We ran GGA-PBEsol on Hf-doped SrTiO3 perovskite (1 Hf replacing Ti per 4 f.u.) ((001) epitaxy on LaNiO3, misfit fully accommodated elastically, film symmetry P4) (remark: not checked against measurements; for one orientation of the dopants) and found that its strain energy relative to the unstrained cell is 115.1 meV per formula unit, its mean of the two in-plane principal stresses (tension taken as positive) is -10.1 GPa and its externally imposed biaxial lattice strain (tension taken as positive) is -3.71 %.
We ran GGA-PBEsol on Ba-doped SrTiO3 perovskite (1 Ba replacing Sr per 4 f.u.) ((001) film at -3% biaxial strain, space group Cmm2) (remark: not checked against measurements; for one orientation of the dopants) and found that its strain energy relative to the unstrained cell is 94.2 meV per formula unit and its mean of the two in-plane principal stresses (tension taken as positive) is -8.6 GPa.
When Hf-doped SrTiO3 perovskite (1 Hf replacing Ti per 4 f.u.) ((001) epitaxy on SrMoO3, misfit fully accommodated elastically, film symmetry P1) is calculated with GGA-PBEsol (remark: not checked against measurements; for one orientation of the dopants), the strain energy relative to the unstrained cell is 3.7 meV per formula unit, the mean of the two in-plane principal stresses (tension taken as positive) is 1.4 GPa and the externally imposed biaxial lattice strain (tension taken as positive) is 0.24 %.
We ran GGA-PBEsol on Be-substituted rocksalt MgO (2 Be_Mg per 16-f.u. cell) (single quasirandom cell, (111) film, biaxial strain ε∥ = +1%, SG P1) (remark: not checked against measurements) and found that its strain energy relative to the unstrained cell is 3.7 meV per formula unit and its mean of the two in-plane principal stresses (tension taken as positive) is 3.2 GPa.
We ran r2SCAN+rVV10 on BaSnO3 perovskite ((110) film at -2% biaxial strain, space group Cmmm) (remark: not checked against measurements; functionals give different space groups) and found that its strain energy relative to the unstrained cell is 62.9 meV per formula unit and its mean of the two in-plane principal stresses (tension taken as positive) is -7.4 GPa.
We ran r2SCAN+rVV10 on TiO2 crystallized in the anatase phase ((001) epilayer with +1% biaxial strain, sp. gr. I41/amd) (remark: not checked against measurements) and found that its strain energy relative to the unstrained cell is 6.8 meV per formula unit and its mean of the two in-plane principal stresses (tension taken as positive) is 3.1 GPa.
We ran GGA-PBEsol on Sr5Ti4O13 (Ruddlesden-Popper) ((001) film at -1% biaxial strain, space group Ccce) (remark: not checked against measurements) and found that its strain energy relative to the unstrained cell is 52.5 meV per formula unit and its mean of the two in-plane principal stresses (tension taken as positive) is -3.1 GPa.
We ran GGA-PBEsol on rocksalt-structured MgO ((111) epilayer with +2% biaxial strain, sp. gr. R-3m) (remark: not checked against measurements) and found that its strain energy relative to the unstrained cell is 17.5 meV per formula unit and its mean of the two in-plane principal stresses (tension taken as positive) is 7.3 GPa.